Simulation summary

## Ba2Nb2O7 (C2/m)
r2SCAN results
c_V(298 K): 0.381 J/g·K

## MgNiSiO4 (Pnma)
r2SCAN+U results
c_V(298 K): 0.680 J/g·K

## MnSnF6 (R-3)
r2SCAN+U results
c_V(298 K): 0.584 J/g·K

## Rb3CeAc2S6 (C2/m)
r2SCAN+rVV10 results
c_V(298 K): 0.274 J/g·K

## K2Cu(SO4)Cl2 (Pnma)
r2SCAN results
c_V(298 K): 0.633 J/g·K

## K5NaCe2(SO4)6 (C2/m)
r2SCAN+U results
c_V(298 K): 0.604 J/g·K

## nickelaustinite CaNi(AsO4)(OH)
r2SCAN+U results
c_V(298 K): 0.605 J/g·K

## SrZnF4 (I41/a)
r2SCAN results
c_V(298 K): 0.576 J/g·K

## Ag2ZnSiTe4 (I-4)
r2SCAN+rVV10 results
c_V(298 K): 0.232 J/g·K

## Cs3Sb2I9 (P63/mmc)
r2SCAN+rVV10 results
c_V(298 K): 0.194 J/g·K

## MgTi2O5 (magnesium dititanate) (Cmc21)
r2SCAN results
c_V(298 K): 0.729 J/g·K

## BiIrTe (P213)
r2SCAN results
c_V(298 K): 0.136 J/g·K

## Mn3SiS2F6 (C2)
r2SCAN+U results
c_V(298 K): 0.658 J/g·K

## Ti2Pt2GaSb (I-42d)
r2SCAN results
c_V(298 K): 0.207 J/g·K

## Zn2SnSe4 (I-4)
r2SCAN+rVV10 results
c_V(298 K): 0.294 J/g·K

## Al2Se3 (Cc)
r2SCAN+rVV10 results
c_V(298 K): 0.384 J/g·K